DFT results

[r²SCAN+rVV10] BiZnHf2Ti3NbO16 (P-1): net magnetic moment = 0.00 μB per atom
[DFT (r2SCAN)] V4Mn3Co (Im-3m): largest atomic moment = 2.07 μB, magnetisation = 0.22 T, size of the spin polarisation at Fermi level = 24 %
[r²SCAN+rVV10] Ba3Zn3(TeO6)(PO4)2 (P321): net magnetic moment = 0.00 μB per atom
[DFT (r2SCAN)] (11-22) TaMo3N6 surface (P63/mcm): work function = 5.02 eV